Calculated properties

[DFT-PBEsol] CaNiGa₆ (space group P4/mmm, no. 123), aluminum on the gallium site (Al_Ga) (9-fold site), 1 in 24: substitutional energy = -0.12 eV